Formula & Case & Method & Remark & Classical barrier for nonradiative electron capture in the 0 charge state [eV] \\
\hline
α-quartz GeO$_2$ & B dopant on a Ge site ($\mathrm{B_{Ge}}$) & DD-RSH-CAM & this method missed its lab check on levels & 0.35 \\